First-principles data

Calculations on InWN3 [Pmc2_1] with HSE yield a calculated minimum vertical band gap of 1.984 eV and a median of the optical transition energies of 4.809 eV.
With HSE06+D3, we obtain for C27H20OS2 [P-1] a calculated minimum vertical band gap of 2.554 eV and a m_h* (harmonic average over directions) of 5.285 mₑ.